Calculations on a pair of substitutional magnesium (replacing copper) and interstitial carbon atoms in copper (Cu) in No. 225 (108-site supercell, 4.04 Å apart, sharing 1 host neighbour, C beside 6 Cu) with r²SCAN yield a shortest C-Cu distance of 1.90 Å.